Simulation summary

* N on O's site with added H near the interface of amorphous SiO2 on amorphous InGaZnO4, 1.1 Å into the amorphous InGaZnO4 from interface 2: DFT-HSE06 (remark: one site in one model; a metastable level; the glass itself may hold the carrier; this method missed its lab check) (+1/0) charge transition level above the VBM of amorphous InGaZnO4 0.31 eV